- trigonal LiSnSbCl6 (P312): DFT-HSE06 calculated bandgap energy 2.79 eV
- TaPd6Sn (P4/mmm): DFT-r2SCAN calculated bandgap energy 0.00 eV
- orthorhombic Ta5Nb (Cmmm): DFT-r2SCAN calculated bandgap energy 0.00 eV
- cubic ZrTiCoIr (F-43m): DFT-r2SCAN calculated bandgap energy 0.00 eV